Calculated properties

Calculations on a free-standing (011) slab of polar orthorhombic (Pca21) Hf₀.₅Zr₀.₅O₂ with 8 cation layers (polarization along c, alternating Hf/Zr cation planes, biaxially strained by +1.5%, bare surfaces) with PBEsol on r²SCAN+rVV10 geometries (remark: not checked against measurements; it may have no barrier to the lower form; only metastable) yield a ΔE_vac (P+ surface minus P− surface) of -1.48 eV.

Calculations on a free-standing (101) film of 6 cation layers cut from polar orthorhombic (Pca21) ZrO2 (polar axis c, with 3 H2O taken up on each face and 1 × (H⁺ taken off on the positive face and H⁺ added on the negative face) per 37 Å² cell) with HSE06 on r²SCAN+rVV10 geometries (remark: not checked against measurements; sensitive to the arrangement of H) yield a ΔE_vac (P+ surface minus P− surface) of -0.27 eV.

Calculations on a free-standing (111) slab of polar orthorhombic (Pca21) HfO₂ with 5 cation layers (bulk P along [001], 4 surface oxygen per face per 45 Å² cell replaced, each by 2 fluorine atoms) with r²SCAN+rVV10 (remark: not checked against measurements) yield a ΔE_vac (P+ surface minus P− surface) of -0.51 eV and a shift in bulk-based ionization potential from the bare-slab value (averaged over both surfaces) of 1.43 eV.